First-principles data

rhombohedral CdAlAsSe in R3m, (11-20) facet, 4.1 Å thick layer | hybrid DFT (HSE06) | IP: 6.22 eV
tetragonal Ag8Al intermetallic in I4/mmm, (001) facet, 6.1 Å thick layer | SG4 (remark: doubtful: it includes the strain energy of another functional's geometry) | surface formation energy: 1.16 J/m^2
monoclinic MnRuBi4 intermetallic in P2/m | SCAN | calculated band gap: 0.00 eV
orthorhombic YPdGa2 intermetallic in Cmcm | mTASK | DOS near EF (about ±0.4 eV): 0.333 states/eV per atom
rhombohedral Sr2AsCl in R-3m | PET-OMat-S (machine-learned potential) | mean atomic volume: 32.0 Å^3/atom
triclinic Lu3InS2O4 in P1 | DFT (r2SCAN) (remark: doubtful: the cell and its end members may not have kept one structure) | alloy formation enthalpy from the R-3 parent compounds Lu3InO6 and Lu3InS6: 123.8 meV/atom
monoclinic TiNb3Co7Cu intermetallic in Cm, neutral cobalt-site vacancy (VCo) (next to 6 Co), 36-atom supercell, referenced to the pure elements | DFT (PBEsol) | formation energy E_f: 2.35 eV
orthorhombic TaCo2B4 (tantalum cobalt boride) in Immm, (001) facet, 12.4 Å thick layer | DFT (PBEsol) | surface formation energy: 2.89 J/m^2
monoclinic BaScCuSe3 (barium scandium copper selenide) in P21/m, substitutional bismuth on the selenium site (BiSe) (next to 1 Cu and 2 Sc), 1 out of 12 | DFT (PBEsol) | substitution energy: 3.17 eV
Rh3Co4 in I4/mmm | DFT (PBEsol) | DOS near EF (about ±0.4 eV): 1.392 states/eV per atom | spin polarization P close to the Fermi level: -16.25 % | largest single-site spin moment (m_max): 1.731 μ_B
Mg2Ni3As in P63/mmc, In substituting for Mg, 1 in 12 | AM05 (remark: doubtful: it includes the strain energy of another functional's geometry) | substitution energy: 0.36 eV
ScTe in P63/mmc, Ta substituting for Sc, 1 in 16 | PET-OMAD-S (machine-learned potential) | substitution energy: 3.27 eV
trigonal Nb3CrAl2C2 (niobium chromium aluminum carbide) in P3m1, (11-20) facet, 7.6 Å thick layer | hybrid DFT (HSE06) | calculated band gap: 0.00 eV
tetragonal MgZr2Sn intermetallic in I4/mmm, (100) facet, 6.5 Å thick layer | DFT (PBEsol) | surface formation energy: 1.45 J/m^2
tetragonal Cu2ZnSnSe4 (copper zinc tin selenide) in I-42m, substitutional sodium on the tin site (NaSn), 1 out of 4 | DFT (PBEsol) | substitution energy: 0.73 eV
orthorhombic ordered Sc1.5In0.5TiZnN in Fmmm | DFT (PBEsol) | mean atomic volume: 15.7 Å^3/atom